Simulation summary

* R3m InGaZnO$_{4}$ with 11.1% of the Zn atoms replaced by Sc (1.4×10²¹ cm⁻³), crystalline, separate Ga and Zn layers, periodic dopants (q = 0), undoped r2SCAN cell, w/o SOC: HSE06 on r2SCAN geometries (remark: this method missed its lab check) rise of the absorption edge (undoped host with as many electrons in rigid bands) 1.341 eV, optical effective mass (undoped host with as many electrons in rigid bands) 0.455 m_e, unscreened plasma energy (undoped host with as many electrons in rigid bands) 2.03 eV
* bulk GaSb (F-43m) in which 3.12% of the gallium sites are occupied by cadmium (impurity density 5.5×10²⁰ cm⁻³), periodically repeated neutral impurity, at the pure host's r2SCAN+rVV10 lattice constants, SOC not included: TASK on r2SCAN geometries (remark: the same calculation in HSE06 missed its lab check) rise of the absorption edge 0.465 eV, optical effective mass of the holes 0.312 m_e, unscreened plasma energy 1.56 eV
* Ia-3 In$_{2}$O$_{3}$ with 9.5×10²⁰ Se atoms/cm³ occupying 3.12% of the In positions, periodic supercell, dopant charge state q = 0, site next to 6 O, undoped r2SCAN cell parameters, site point group 1, SOC not included: r2SCAN meta-GGA (remark: the same calculation in HSE06 missed its lab check; another form is close in energy, and other methods may prefer it) rise of the absorption edge (undoped host with as many electrons in rigid bands) 1.221 eV, optical effective mass (undoped host with as many electrons in rigid bands) 0.389 m_e, unscreened plasma energy (undoped host with as many electrons in rigid bands) 1.84 eV
* cubic ZnS (F-43m) doped with Br on 3.12% of the S sites (8.0×10²⁰ cm⁻³), periodically doped with neutral impurities, r2SCAN cell parameters from before doping, excluding SOC: TASK on r2SCAN geometries (remark: the same calculation in HSE06 missed its lab check) rise of the absorption edge (undoped host with as many electrons in rigid bands) 0.983 eV, optical effective mass (undoped host with as many electrons in rigid bands) 0.488 m_e, unscreened plasma energy (undoped host with as many electrons in rigid bands) 1.50 eV